Computed values

We ran r2SCAN on Mn substituting for Ni at the (101) twin boundary in MnP-type NiSi (0.99 solute atoms per nm²) (remark: not checked against measurements; a lower structure may exist; the solute's site lies off the boundary plane; the functionals disagree on the sign) and found that its segregation energy from the same sort of site in bulk NiSi (negative if bound) (most stable site) is -0.04 eV.